Computed values

| compound | symmetry | system | theory | remark | surface energy [J/m²] |
|---|---|---|---|---|---|
| triclinic NbBa3O6 | No. 1 | (101) surface, alternative termination | r²SCAN | may be polar | 0.68 |
| MgSb2O6 | P-31m | (0001) surface | r²SCAN+rVV10 | may be polar | 2.20 |
| trigonal AlRh2Si2 | No. 164 | (0001) surface | r²SCAN | - | 1.36 |
| trigonal SnLuSbO6 | No. 149 | (11-22) surface | r²SCAN | - | 1.35 |
| rhombohedral MnZnCa3O6 | No. 167 | (12-32) surface | r²SCAN | - | 1.31 |
| orthorhombic MgSe2O5 | No. 60 | (010) surface | r²SCAN | - | 0.57 |
| monoclinic AsTeSe4 | No. 12 | (001) surface | r²SCAN+D4 | - | 0.20 |
| hexagonal Zr2Sc3Si3 | No. 193 | (11-22) surface | r²SCAN | - | 1.59 |
| Nb3SnH | Ama2 | (131) surface | r²SCAN | - | 2.01 |
| Zr2Au3 | P4/nmm | (001) surface | GGA-PBEsol | - | 1.74 |
| monoclinic Y15TiO32 | No. 8 | (001) surface | r²SCAN | - | 0.87 |
| orthorhombic Hf2N | No. 58 | (111) surface | r²SCAN+rVV10 | - | 2.47 |